Simulation summary

Q: What does TASK give for a S_Cl center in tetragonal ordered AgCl₀.₅Br₀.₅ (I4̄2d, #122) (1/8 substitution) (remark: doubtful)?
A: The net magnetic moment of the simulation cell (spin only) is 1.012 μB and the largest single-site spin moment (m_max) is 0.259 μB.

Task: estimate the DFT (r2SCAN) result for a Sc_Nb center in fergusonite YNbO₄ (C2/c, #15) (1/4 substitution).
Answer: net magnetic moment of the simulation cell (spin only) 2 μB and largest single-site spin moment (m_max) 0.715 μB

Task: estimate the DFT (r2SCAN) result for a Ge_Bi center in orthorhombic Cs₄Au₂AsBi (Amm2, #38) (1/4 substitution).
Answer: net magnetic moment of the simulation cell (spin only) 1 μB and largest single-site spin moment (m_max) 0.223 μB

Q: What does DFT-PBEsol give for a neutral Va_H center (site 3 of 3) in triclinic NaBH₃ (P1̄, #2) (periodic cell with 60 atoms)?
A: The net magnetic moment of the simulation cell (spin only) is 1 μB and the largest single-site spin moment (m_max) is 0.110 μB.